* hexagonal 2H-MoTe2 (P63/mmc) with Mo sites 2% occupied by Re (2.6×10²⁰ dopants/cm³), bulk layered crystal, periodic neutral dopants, undoped r2SCAN+rVV10 lattice, site symmetry mm2, no SOC: r2SCAN on r2SCAN+rVV10 geometries (remark: not checked against measurements; another form is close in energy, and other methods may prefer it) energy of the conduction valley at K relative to the band edge (undoped host) 0.138 eV, change on doping in the energy of the conduction valley at K relative to the band edge -0.014 eV, depth of the valence valley at K below the valence band edge (undoped host) 0.071 eV, change on doping in the depth of the valence valley at K below the valence band edge -0.006 eV